Interstitial cobalt in sapphire (aluminum(III) oxide) (charge 0, spin 1/2, about C1 symmetry, nucleus: Al with 6 O at 1.89 to 1.95 Å, 2.31 Å from the atom with the most spin) was studied in r2SCAN on HSE06 geometries (remark: this charge is never the stable one; the isotropic part lacks core polarization), where its isotropic component of the aluminum-27 hyperfine interaction equals -13.0 MHz and its b(²⁷Al) = (A_∥ − A_iso)/2 equals 1.24 MHz.
Within HSE, Ca on Al's site next to interstitial H in wurtzite AlN in P63mc (charge +1, spin 1/2, about C1 symmetry, nucleus: Al with 4 N at 1.85 to 1.91 Å, 1.91 Å from the atom with the most spin) (remark: the isotropic part lacks core polarization) is found to have an isotropic component of the aluminum-27 hyperfine interaction of -28.1 MHz and a b(²⁷Al) = (A_∥ − A_iso)/2 of 0.90 MHz.